Calculated properties

## Hf2ZrTiIr8Zn4 (Imm2)
DFT (r2SCAN) results
D_calc: 15.66 g/cc
mean nearest-neighbour distance: 2.685 Å
unit-cell edge length a: 6.107 Å
unit-cell parameter b: 6.156 Å
cell parameter along the c axis: 12.95 Å
mean Ti–neighbor distance (8 nearest neighbors): 2.678 Å

## Pt4Cu3Al3 (P3m1, trigonal)
rev-vdW-DF2 results
average DOS within approximately ±0.4 eV of the Fermi level: 0.351 states/eV per atom

## Y2FePt3Ge4 (P-4m2)
DFT (r2SCAN) results
average DOS within approximately ±0.4 eV of the Fermi level: 0.443 states/eV per atom

## Ca2PbI6 (P-31m, trigonal), freestanding sheet, 3-layer
rVV10 results
cleaving energy: 0.25 J/m²